First-principles data

We ran PBEsol+DMFT on a Ni4Au3(100) slab (I4/mmm, no. 139) (film 4.1 angstroms in thickness) and found that its largest persistent d-electron local moment in the paramagnet is 0.761 Bohr magnetons, its largest unscreened (instantaneous) d-shell local moment is 1.033 Bohr magnetons and its m*/m_band is 3.673.